{"formula": "SrAl2Te4 (strontium aluminum telluride)", "sg": "I422, #97", "case": "using the BaAl2Te4 cell parameters", "xc": "rev-vdW-DF2", "calculated bandgap [eV]": 1.63}
{"formula": "CdSn5O6", "sg": "Pmm2", "case": "-1.5% biaxial strain in the (001) plane", "xc": "PBE+D3(BJ)", "calculated bandgap [eV]": 0.00}